Computed values

optB88-vdW gives In₄GaP₂Sb₃ [C2] (remark: doubtful: it includes the strain energy of another functional's geometry) a ΔEf of 0.11 eV atom⁻¹.

DFT-PBEsol gives FeIr₂Ga₃ [P4/mmm] a ΔEf of -0.33 eV atom⁻¹.

DFT-HSE06 gives Rb2SrSn2S4 [C2/m] a ΔEf of -1.14 eV atom⁻¹.

DFT-r2SCAN predicts that TaGeSb [P4/nmm] has a ΔEf of -0.20 eV atom⁻¹.

AM05 predicts that Y₂Ni₃AlGe₄ [P4̄m2] (remark: doubtful: it includes the strain energy of another functional's geometry) has a ΔEf of -0.73 eV atom⁻¹.

SevenNet-0 (machine-learned potential) predicts that W₂Ru₇Co₃ [Pm] has a ΔEf of 0.05 eV atom⁻¹.

vdW-DF-cx predicts that Fe3Zn [I4/mmm] has a ΔEf of 0.01 eV atom⁻¹.

DFT-r2SCAN predicts that Pb₂In₂O₅ [Immm] has a ΔEf of -1.06 eV atom⁻¹.

DFT-HSE06 predicts that SrMnGa₃ [Pm3̄m] has a ΔEf of -0.20 eV atom⁻¹.

r2SCAN+rVV10 predicts that Mo₄Rh₈Co₃Ir [Cm] (remark: doubtful: it includes the strain energy of another functional's geometry) has a ΔEf of -0.18 eV atom⁻¹.

DFT-r2SCAN gives TaMn₄Mo₅ [P4/mmm] (remark: doubtful) a ΔEf of 0.16 eV atom⁻¹.

MACE-MPA-0 (machine-learned potential) gives SrAuCdGe2 [I-4m2] a ΔEf of -0.42 eV atom⁻¹.

DFT-PBEsol gives NbTiCo₁₀ [R3̄] a ΔEf of -0.07 eV atom⁻¹.

AM05 gives Zn₂Pb₂As₃P [C2] (remark: doubtful: it includes the strain energy of another functional's geometry) a ΔEf of 0.01 eV atom⁻¹.

MACE-MPA-0 (machine-learned potential) predicts that AlB₄As₃P₂ [Fmm2] (remark: doubtful: it includes the strain energy of another functional's geometry) has a ΔEf of 0.26 eV atom⁻¹.

DFT (LDA) predicts that MgBe2Zn2S5 [R3m] (remark: doubtful: it includes the strain energy of another functional's geometry) has a ΔEf of -1.06 eV atom⁻¹.